Computed values

Compound & System & Method & Remark & Result \\
\hline
gaseous Zr(NH2)4 & name: tetraamidozirconium & CCSD(T)//ωB97X-D3(BJ) & not checked against measurements & IP_vert 8.99 eV; AIE 8.17 eV \\
gaseous ZnF & name: zinc monofluoride & ωB97M-V//ωB97X-D3(BJ) & not checked against measurements & IP_vert 9.48 eV; AIE 9.38 eV; EA (vertical) 1.84 eV; adiabatic EA 1.97 eV; vertical detachment energy of the anion 2.15 eV \\
gaseous Ru(Me-amd)(CO)2 & name: dicarbonyl(N,N'-dimethylacetamidinato)ruthenium & B2GP-PLYP-D3(BJ)//ωB97X-D3(BJ) & not checked against measurements & IP_vert 7.53 eV; EA (vertical) 1.93 eV; adiabatic EA 2.15 eV; vertical detachment energy of the anion 2.31 eV \\
gaseous Co(allyl)(CO)3 & name: (allyl)tricarbonylcobalt & ωB97M-V//ωB97X-D3(BJ) & not checked against measurements; the double hybrid and the other functionals disagree & IP_vert 7.48 eV; AIE 6.75 eV; adiabatic electron affinity (anion optimises to a rearranged structure) 0.65 eV \\
gaseous Hf(OtBu)4 & name: tetrakis(tert-butoxo)hafnium & r2SCAN-D4//ωB97X-D3(BJ) & not checked against measurements & IP_vert 8.11 eV; AIE 8.17 eV \\
gaseous RhO & name: rhodium monoxide & CCSD(T)//ωB97X-D3(BJ) & not checked against measurements & IP_vert 8.65 eV; AIE 8.64 eV \\
gaseous NiH & name: nickel monohydride & ωB97M-V//ωB97X-D3(BJ) & not checked against measurements & IP_vert 8.58 eV; AIE 8.58 eV; EA (vertical) 0.30 eV \\
gaseous TeMe2 & name: dimethyltellurium & ωB97M-V//ωB97X-D3(BJ) & not checked against measurements & IP_vert 7.81 eV; AIE 7.78 eV \\
gaseous ZrMeCl3 & name: trichloro(methyl)zirconium & r2SCAN-D4//ωB97X-D3(BJ) & not checked against measurements & IP_vert 10.25 eV; AIE 9.41 eV; EA (vertical) 0.53 eV; adiabatic EA 1.14 eV; vertical detachment energy of the anion 1.73 eV \\
gaseous SiHFI2 & name: fluorodiiodosilane & PBE0-D3(BJ)//ωB97X-D3(BJ) & - & IP_vert 9.55 eV; AIE 9.39 eV \\
gaseous MnO(OH)2 & name: dihydroxooxomanganese & PBE0-D3(BJ)//ωB97X-D3(BJ) & not checked against measurements & IP_vert 10.11 eV; adiabatic EA 2.16 eV; vertical detachment energy of the anion 3.01 eV \\
gaseous GeBrI & name: bromoiodogermylene & B2GP-PLYP-D3(BJ)//ωB97X-D3(BJ) & - & IP_vert 9.30 eV \\